{"compound": "TlPbPO4", "space_group": "P21/m", "method": "r2SCAN+rVV10", "electron density-of-states effective mass [m0]": 0.87, "effective density of states in the conduction band at room temperature [cm⁻³]": 2e+19, "energy difference between the first and second conduction bands [eV]": 0.00, "effective mass (holes) [m0]": 1.8, "density-of-states mass m_d* for holes [m0]": 3.0, "N_V (300 K) [cm⁻³]": 1.3e+20}
{"compound": "La3YbO4Se3", "space_group": "Amm2", "method": "DFT-r2SCAN", "number of 4f electrons per ytterbium atom in filled states": 13.2, "ytterbium 4f band centre (filled states only, valence band top at zero) [eV]": -1.59, "number of 2p electrons per oxygen atom in filled states": 4.7, "oxygen 2p band centre (filled states only, valence band top at zero) [eV]": -2.82, "number of 4p electrons per selenium atom in filled states": 4.4, "selenium 4p band centre (filled states only, valence band top at zero) [eV]": -1.99}
{"compound": "Ba(O2)F", "space_group": "Cm", "method": "DFT-r2SCAN", "effective mass of electrons [m0]": 3.20}
{"compound": "SrFe4Sn6", "space_group": "Fmm2", "method": "DFT-r2SCAN", "Sr 4d projected DOS at the Fermi level (states/eV per Sr atom)": 0.23, "Fe 3d projected DOS at the Fermi level (states/eV per Fe atom)": 0.46, "Sn 5s projected DOS at the Fermi level (states/eV per Sn atom)": 0.058, "Sn 5p projected DOS at the Fermi level (states/eV per Sn atom)": 0.29}